* atomic N adsorbed on amorphous SiO2 with 4.1 F per nm², coverage of 0.69 nm⁻²: r2SCAN+rVV10 (remark: distant slab atoms move, so it may depend on the cell's size; one small patch, and a learned potential made the glass; the surface is metastable, as it has a lower form; a bond of the surface opens) deformation energy of the surface 3.76 eV, interaction energy of the deformed adsorbate and surface -4.53 eV, change in nonlocal dispersion energy on adsorption -0.09 eV, ΔE_ZPE on adsorption 0.10 eV, ω_max of the adsorbate (harmonic) 1137 1/cm
* iPrOH adsorbed on bare Ir(111), adsorbed as the whole molecule, 0.98 per square nanometre: r2SCAN+rVV10 deformation energy of the surface 0.04 eV, E_def(adsorbate) 0.05 eV, interaction energy of the deformed adsorbate and surface -1.12 eV, change in nonlocal dispersion energy on adsorption -0.41 eV
* atomic Br adsorbed on hydroxylated monoclinic ZrO2(-111), with 4.5 bridging OH per nm², coverage 0.75 per nm²: r2SCAN+rVV10 deformation energy of the surface 0.34 eV, interaction energy of the deformed adsorbate and surface -1.55 eV, change in nonlocal dispersion energy on adsorption -0.20 eV, ΔE_ZPE on adsorption 0.02 eV, ω_max of the adsorbate (harmonic) 127 1/cm
* AlMeCl2 adsorbed on amorphous HfO2 with 6.7 OH per nm², coverage 0.84 per nm², intact: r2SCAN+rVV10 (remark: partly dissociated, with a bond stretched by over 18%; one small patch, and a learned potential made the glass) deformation energy of the surface 1.75 eV, E_def(adsorbate) 2.44 eV, interaction energy of the deformed adsorbate and surface -6.93 eV, change in nonlocal dispersion energy on adsorption -0.42 eV